Calculated properties

| crystal | space group | method | result |
|---|---|---|---|
| tetragonal O₆Rh₂U | No. 136 | r²SCAN | lattice thermal conductivity along the a axis at room temperature from the Boltzmann transport equation with r2SCAN 21.04 W/mK; b-axis κl at room temperature obtained by solving the BTE with the r²SCAN functional 21.04 W/mK; lattice contribution to the c-axis thermal conductivity at room temperature from Boltzmann transport theory at the r2SCAN level 23.51 W/mK; r2SCAN BTE mean free path Λ50 at 50% thermal conductivity accumulation at room temperature 78.2 nm; r2SCAN-BTE orientationally averaged lattice thermal conductivity at room temperature in the isotopically pure limit 21.93 W/mK; four-phonon (4ph) share of scattering among the phonons responsible for heat transport at room temperature from the Peierls–Boltzmann equation in r2SCAN 2.7 % |
| monoclinic Al₃GaN₄ | No. 6 | HSE | assured hole DOS mass mdh calculated with the HSE06 hybrid functional 2.47 m_e |
| (101) orthorhombic O₅RbTl₃ surface | No. 62 | r²SCAN | E_vac − E_VBM 4.7 eV |
| monoclinic CuGaO₃ | No. 12 | r2SCAN+U | bulk modulus 99 GPa |
| trigonal Al₂Bi₄S₉ | No. 165 | HSE06+D3 | theoretical smallest valence-to-conduction band separation at the same k-point 1.38 eV; theoretical density 5.73 g cm⁻³; E_hull (compound itself excluded from the hull) 112 meV atom⁻¹ |
| α-AlH₄Na | - | optB86b-vdW | magnetization M 0.0 μ_B/atom |
| Cs4Re6S13 | C2/c | an optimally tuned hybrid (PBE-based, with a spin-orbit correction) | excess of the minimum direct energy gap over Eg as predicted by the optimally tuned hybrid 0.00 eV |
| Ti3Ge | Cmcm | r²SCAN | bulk modulus 131 GPa |